DFT results

Task: estimate the BEEF-vdW result for PdAgCuO4 in Imma.
Answer: calculated band gap 0.00 eV

Task: estimate the DFT (r2SCAN) result for MnCo2In3 in P4/mmm (remark: doubtful).
Answer: volume 16.2 Å³ per atom

Task: estimate the DFT (r2SCAN) result for Ba4NiBiO8 in Cmmm (uniaxial strain ε = +3% along [001]).
Answer: longest distance from O to its first shell of neighbours 2.158 Å and mean transverse strain -0.693 %

Task: estimate the DFT (r2SCAN) result for MgCd3Se3Te in P3m1.
Answer: elastic constant C13 33.76 GPa, elastic constant C33 77.38 GPa, elastic constant C44 13.05 GPa, Poisson's ratio (Hill average) 0.357, longitudinal speed of sound in a polycrystal 3.659 km/s and transverse speed of sound in a polycrystal 1.724 km/s

Task: estimate the hybrid DFT (HSE06) result for Zr4MoGa in P4/mcc.
Answer: lowest optical phonon at the zone centre (negative if imaginary) -74.98 cm⁻¹

Task: estimate the GW (G0W0@PBE) result for Ba3Sc2Bi4 in C2/m.
Answer: calculated smallest direct gap 1.143 eV

Task: estimate the rSCAN result for Pb2ZnWO6 in I4/m (remark: doubtful: it includes the strain energy of another functional's geometry).
Answer: formation energy -1.83 eV per atom

Q: What does HISS give for Cs2Rb2Mg4Sb3As in I4mm?
A: The lowest optical phonon at the zone centre (negative if imaginary) is 50.32 cm⁻¹.